Simulation summary

1. InGaZnO4 in a low-density amorphous state at 4.75 g/cm³, O atom (bonded to 1 In, 1 Ga and 1 Zn; 1.68 Å from the defect) at interstitial H (charge +1; as a hydroxyl; nearest metals In at 2.5 Å, In at 2.5 Å, Zn at 2.6 Å, In at 2.7 Å and In at 2.7 Å): LAK on r2SCAN geometries (remark: such values missed their lab check; a learned potential made the glass) ¹⁷O quadrupolar coupling constant C_Q 4.27 MHz